Simulation summary

Task: estimate the result of a mean-field microkinetic model on r2SCAN+rVV10//rev-vdW-DF2 (worse than guessing on published processes) for thermal ALD of Pt on Pt(111) using Pt(acac)2 and NH₃ (doses: 10 Pa for 2 s then 100 Pa for 10 s, with 5 s purges, acac: acetylacetonate) (remark: this model missed its lab check; the model has no sink for the precursor's carbon, so any that stays limits growth; self-limited growth).
Answer: net Pt growth per cycle (300 °C) 2.0 atoms/nm² and net Pt growth per cycle (400 °C) 2.2 atoms/nm²